Computed values

According to harmonic transition-state theory on optB88-vdW//rev-vdW-DF2, N2H4* → NH2NH* + H* on Mo(110) precovered with 12.5 NH/nm² (in-plane cell area 1.12 nm²) (remark: the same calculation in rev-vdW-DF2 missed its lab check on clean surfaces' barriers; the barrier may be too high, as the path starts above the reactants' lowest state; any barrier to entering the layer is left out) has a log10 of the reactive sticking probability at 300 °C, assuming no blocking by the layer of -6.5.
At the harmonic transition-state theory on optB88-vdW//rev-vdW-DF2 level, the reaction RuO4* → RuO3* + O* on Ru(0001) precovered with 5.9 NH per nm² (1.02 nm² cell) (remark: the same calculation in rev-vdW-DF2 missed its lab check on clean surfaces' barriers; may be too fast, as any rise to the separated fragments isn't counted) shows a log10 of the reactive sticking probability at 300 °C, assuming no blocking by the layer of 0.0.
According to harmonic transition-state theory on rev-vdW-DF2, the reaction CO2* → CO* + O* on Si-terminated CoSi2(111) precovered with 3.6 CO per nm² (in-plane cell area 1.12 nm²) (remark: this method missed its lab check on clean surfaces' barriers; any barrier to entering the layer is left out) has a log10 of the reactive sticking probability at 300 °C, assuming no blocking by the layer of -2.8.
According to harmonic transition-state theory on optB88-vdW//rev-vdW-DF2, Al(CH3)3_ad → Al(CH3)2_ad + CH3_ad on CuAl2(001) (θ phase, Al-terminated, 4.1 preadsorbed CH3/nm²) (in-plane cell area 1.46 nm²) (remark: the same calculation in rev-vdW-DF2 missed its lab check on clean surfaces' barriers; the saddle has no imaginary mode on a rigid slab; the surface itself rearranges; may be too fast, as any rise to the separated fragments isn't counted) has a log10 of the reactive sticking probability at 300 °C, assuming no blocking by the layer of -1.1.
At the harmonic transition-state theory on optB88-vdW//rev-vdW-DF2 level, the splitting of Al(C2H5)3* into Al(C2H5)2* and C2H5* on the aluminum-terminated (100) face of RuAl already carrying 15.8 adsorbed oxygen atoms per square nanometer (in-plane cell area 1.07 nm²) (remark: the same calculation in rev-vdW-DF2 missed its lab check on clean surfaces' barriers; the surface itself rearranges; may include a further rebuilding of the surface; may be too fast, as any rise to the separated fragments isn't counted) shows a log10 of the reactive sticking probability at 300 °C, assuming no blocking by the layer of 0.0.
At the harmonic transition-state theory on rev-vdW-DF2 level, HCN* dissociation to CH* + N* over Si-precovered, Si-terminated tetragonal MoSi2(112) (16.9 adatoms/nm²) (in-plane cell area 1.24 nm²) (remark: this method missed its lab check on clean surfaces' barriers; the layer has a lower arrangement that the search missed; the barrier may be too high, as the path starts above the reactants' lowest state; the surface itself rearranges; counts from the reactant's rearranged layer; the top may be too high, as its layer is in a higher form than the reactant's) shows a base-10 logarithm of the reactive sticking coefficient at 300 °C of -0.1.
According to harmonic transition-state theory on rev-vdW-DF2, the reaction AlH2(Me-amd)* → AlH(Me-amd)* + H* on Al/Ir-terminated IrAl(110) (Me-amd: N,N'-dimethylacetamidinate) (remark: this method missed its lab check on barriers) has a base-10 logarithm of the reactive sticking coefficient at 300 °C of 0.0.
According to harmonic transition-state theory on r2SCAN+rVV10//rev-vdW-DF2, the reaction Rh(acac)(cod)* → Rh(acac)* + cod* on Rh(111) precovered with 10.2 Si per nm² (1.57 nm² cell, acac: acetylacetonate, cod: 1,5-cyclooctadiene) (remark: the same calculation in rev-vdW-DF2 missed its lab check on clean surfaces' barriers; the barrier may be far too high, as the path may not begin at the reactant's lowest pose; the surface itself rearranges; only an estimate, as no saddle converged; the slab's lower magnetic state isn't used; may be too fast, as any rise to the separated fragments isn't counted) has a base-10 logarithm of the reactive sticking coefficient at 300 °C of 0.0.
According to harmonic transition-state theory on rev-vdW-DF2, the decomposition of adsorbed Al(acac)I2 to adsorbed Al(acac)I plus one I adatom on the Al/Rh termination of RhAl(110) (acac: acetylacetonate) (remark: this method missed its lab check on barriers; the barrier may be too low, as DFT didn't follow the whole path) has a base-10 logarithm of the reactive sticking coefficient at 300 °C of 0.0.
At the harmonic transition-state theory on r2SCAN+rVV10//rev-vdW-DF2 level, the reaction SiH3OC(CH3)(CHC(CH3)(O))* → SiH2OC(CH3)(CHC(CH3)(O))* + H* on Ir(211) (remark: the same calculation in rev-vdW-DF2 missed its lab check on barriers; it probably has a faster way to split; the saddle is mainly another motion than the bond's breaking) shows a base-10 logarithm of the reactive sticking coefficient at 300 °C of 0.0.
At the harmonic transition-state theory on rev-vdW-DF2 level, the reaction TiBr4* → TiBr3* + Br* on Si-terminated C54-TiSi2(111) precovered with 8.8 Br per nm² (in-plane cell area 1.36 nm²) (remark: this method missed its lab check on clean surfaces' barriers; the layer has a lower arrangement that the search missed; the barrier may be too high, as the path starts above the reactants' lowest state; the surface itself rearranges; the layer rearranges into a higher form than its reference, and a lower one may exist; the search may have missed a lower arrangement of the layer; may include a further rebuilding of the surface; the layer is metastable; DFT didn't follow the whole path; may be too fast, as any rise to the separated fragments isn't counted) shows a log10 of the reactive sticking probability at 300 °C, assuming no blocking by the layer of -24.7.